Calculated properties

Crystal  Symmetry  Functional  Formation energy [eV per atom]
Pb3C2Ge  Cmc21  DFT-PBE  1.17
B3AsSb2  P3m1  r²SCAN+D3(BJ)-ATM  0.23
NbWB2  Amm2, no. 38  DFT (LDA)  -0.65
TaNbTiN3  P-62c, no. 190  DFT-PBEsol  -1.50